First-principles data

H-terminated Ge(100)-(2×1) (one H per dimer atom), etch step (*Ge)2(*GeH)Ge• + C2F6(g) → (*Ge)2(*GeH)GeF + CF3(CF2)(g) (the dangling bond taking F from C2F6), 1.28 nm² cell by transition-state theory on RPBE//r2SCAN+rVV10 (remark: r2SCAN+rVV10 missed its lab check on barriers; semilocal DFT tends to lower or remove radicals' barriers) → log10 of the reaction rate per free site in s⁻¹ from the gas phase at 1 Torr and 25 °C -18.6, log10 of the reaction rate per free site in s⁻¹ from the gas phase at 1 Torr and 250 °C -9.5, log10 of the reaction rate per free site in s⁻¹ from the gas phase at 1 Torr and 600 °C -4.4
Ru(0001), with a quarter layer of O in hcp hollows (2×2), band of the Ru-O stretch of O bonded to Mo and Ru (one mode per cell) at the reacting site after the step MoO2Cl2 → MoO2Cl* + Cl*, 1.0 nm² cell by GGA-PBEsol (remark: such values missed their lab check in r2SCAN+rVV10; the product may have lower forms) → ω_harm 373 cm^-1